Calculated properties

the gas-phase reaction Rh(OAc)3 → Rh(OAc)2 + OAc / a collision-limit estimate on CCSD(T)//PBE0-D3(BJ) (remark: not checked against measurements; the program warned about an electronic state) / upper limit of log10 k∞ (k∞ in s⁻¹) at 200 °C: -14.1 / upper limit of log10 k∞ (k∞ in s⁻¹) at 300 °C: -8.1 / upper limit of log10 k∞ (k∞ in s⁻¹) at 400 °C: -3.9
gas-phase reaction Cr(CO)5(NMe3) → Cr(CO)5 + NMe3 / a collision-limit estimate on r2SCAN-D4//PBE0-D3(BJ) (remark: not checked against measurements) / upper limit of log10 k∞ (k∞ in s⁻¹) at 200 °C: 4.1 / upper limit of log10 k∞ (k∞ in s⁻¹) at 300 °C: 6.6 / upper limit of log10 k∞ (k∞ in s⁻¹) at 400 °C: 8.3
gas-phase reaction NbCl5(NMe3) → NbCl5 + NMe3 / a collision-limit estimate on ωB97M(2)//PBE0-D3(BJ) (remark: not checked against measurements) / upper limit of log10 k∞ (k∞ in s⁻¹) at 200 °C: 6.9 / upper limit of log10 k∞ (k∞ in s⁻¹) at 300 °C: 8.8 / upper limit of log10 k∞ (k∞ in s⁻¹) at 400 °C: 10.1
gas-phase reaction Ni(PF3)3 → Ni(PF3)2 + PF3 / a collision-limit estimate on ωB97M(2)//PBE0-D3(BJ) (remark: not checked against measurements) / upper limit of log10 k∞ (k∞ in s⁻¹) at 200 °C: 0.2 / upper limit of log10 k∞ (k∞ in s⁻¹) at 300 °C: 3.5 / upper limit of log10 k∞ (k∞ in s⁻¹) at 400 °C: 5.7
the gas-phase reaction NbF5(NH3) → NbF5 + NH3 / a collision-limit estimate on r2SCAN-D4//PBE0-D3(BJ) (remark: not checked against measurements) / upper limit of log10 k∞ (k∞ in s⁻¹) at 200 °C: 4.6 / upper limit of log10 k∞ (k∞ in s⁻¹) at 300 °C: 6.7 / upper limit of log10 k∞ (k∞ in s⁻¹) at 400 °C: 8.2
gas-phase reaction LaCp2(OSiMe3) → LaCp2 + OSiMe3 / a collision-limit estimate on ωB97M-V//PBE0-D3(BJ) (remark: not checked against measurements) / upper limit of log10 k∞ (k∞ in s⁻¹) at 200 °C: -41.9 / upper limit of log10 k∞ (k∞ in s⁻¹) at 300 °C: -31.1 / upper limit of log10 k∞ (k∞ in s⁻¹) at 400 °C: -23.6
gas-phase reaction Cu(C5Me5) → Cu + C5Me5 / a collision-limit estimate on PBE0-D3(BJ) (remark: not checked against measurements) / upper limit of log10 k∞ (k∞ in s⁻¹) at 200 °C: -1.0 / upper limit of log10 k∞ (k∞ in s⁻¹) at 300 °C: 2.1 / upper limit of log10 k∞ (k∞ in s⁻¹) at 400 °C: 4.2
gas-phase reaction Ti(OMe)3(OtBu) → Ti(OMe)3 + OtBu / a collision-limit estimate on r2SCAN-D4//PBE0-D3(BJ) (remark: not checked against measurements) / upper limit of log10 k∞ (k∞ in s⁻¹) at 200 °C: -24.7 / upper limit of log10 k∞ (k∞ in s⁻¹) at 300 °C: -16.8 / upper limit of log10 k∞ (k∞ in s⁻¹) at 400 °C: -11.3
gas-phase reaction TaF5(NMe3) → TaF5 + NMe3 / a collision-limit estimate on CCSD(T)//PBE0-D3(BJ) (remark: not checked against measurements) / upper limit of log10 k∞ (k∞ in s⁻¹) at 200 °C: 1.9
gas-phase reaction [AlMe2(SMe)]2 → 2 AlMe2(SMe) / a collision-limit estimate on r2SCAN-D4//PBE0-D3(BJ) (remark: not checked against measurements) / upper limit of log10 k∞ (k∞ in s⁻¹) at 200 °C: 1.0 / upper limit of log10 k∞ (k∞ in s⁻¹) at 300 °C: 4.4 / upper limit of log10 k∞ (k∞ in s⁻¹) at 400 °C: 6.7
gas-phase reaction MnCp(CO)2(CNMe) → MnCp(CO)(CNMe) + CO, CNMe: methyl isocyanide / a collision-limit estimate on CCSD(T)//PBE0-D3(BJ) (remark: not checked against measurements) / upper limit of log10 k∞ (k∞ in s⁻¹) at 300 °C: -0.1 / upper limit of log10 k∞ (k∞ in s⁻¹) at 400 °C: 2.8
the gas-phase reaction TiF(OMe)3 → TiF(OMe)2 + OMe / a collision-limit estimate on CCSD(T)//PBE0-D3(BJ) (remark: not checked against measurements) / upper limit of log10 k∞ (k∞ in s⁻¹) at 200 °C: -25.2 / upper limit of log10 k∞ (k∞ in s⁻¹) at 300 °C: -17.4 / upper limit of log10 k∞ (k∞ in s⁻¹) at 400 °C: -11.9
gas-phase reaction [Sc(OMe)3]2 → 2 Sc(OMe)3 / a collision-limit estimate on ωB97M(2)//PBE0-D3(BJ) (remark: not checked against measurements) / upper limit of log10 k∞ (k∞ in s⁻¹) at 200 °C: -9.3 / upper limit of log10 k∞ (k∞ in s⁻¹) at 300 °C: -4.2 / upper limit of log10 k∞ (k∞ in s⁻¹) at 400 °C: -0.7
gas-phase reaction TaCl5(AsH3) → TaCl5 + AsH3 / a collision-limit estimate on PBE0-D3(BJ) (remark: not checked against measurements) / upper limit of log10 k∞ (k∞ in s⁻¹) at 200 °C: 11.8 / upper limit of log10 k∞ (k∞ in s⁻¹) at 300 °C: 12.7
the gas-phase reaction Ti(C5Me5)H3 → Ti(C5Me5)H2 + H / a collision-limit estimate on ωB97M(2)//PBE0-D3(BJ) (remark: not checked against measurements; a structure keeps a stray imaginary mode) / upper limit of log10 k∞ (k∞ in s⁻¹) at 200 °C: -9.9 / upper limit of log10 k∞ (k∞ in s⁻¹) at 300 °C: -5.1 / upper limit of log10 k∞ (k∞ in s⁻¹) at 400 °C: -1.8
gas-phase reaction NbF5(AsH3) → NbF5 + AsH3 / a collision-limit estimate on CCSD(T)//PBE0-D3(BJ) (remark: not checked against measurements) / upper limit of log10 k∞ (k∞ in s⁻¹) at 200 °C: 12.6
gas-phase reaction Cu(hfac)(NCMe) → Cu(hfac) + MeCN, NCMe: acetonitrile, hfac: hexafluoroacetylacetonato / a collision-limit estimate on CCSD(T)//PBE0-D3(BJ) (remark: not checked against measurements) / upper limit of log10 k∞ (k∞ in s⁻¹) at 200 °C: 1.9 / upper limit of log10 k∞ (k∞ in s⁻¹) at 300 °C: 4.5 / upper limit of log10 k∞ (k∞ in s⁻¹) at 400 °C: 6.4
gas-phase reaction Rh(Me-amd)3 → Rh(Me-amd)2 + Me-amd, Me-amd: N,N'-dimethylacetamidinato / a collision-limit estimate on r2SCAN-D4//PBE0-D3(BJ) (remark: not checked against measurements) / upper limit of log10 k∞ (k∞ in s⁻¹) at 300 °C: -0.5 / upper limit of log10 k∞ (k∞ in s⁻¹) at 400 °C: 2.6
gas-phase reaction LaCp2(iBu) → LaCp2 + iBu / a collision-limit estimate on ωB97M-V//PBE0-D3(BJ) (remark: not checked against measurements) / upper limit of log10 k∞ (k∞ in s⁻¹) at 200 °C: -9.8 / upper limit of log10 k∞ (k∞ in s⁻¹) at 300 °C: -4.5 / upper limit of log10 k∞ (k∞ in s⁻¹) at 400 °C: -0.7
gas-phase reaction TaF5(AsH3) → TaF5 + AsH3 / a collision-limit estimate on ωB97M(2)//PBE0-D3(BJ) (remark: not checked against measurements) / upper limit of log10 k∞ (k∞ in s⁻¹) at 200 °C: 11.7 / upper limit of log10 k∞ (k∞ in s⁻¹) at 300 °C: 12.6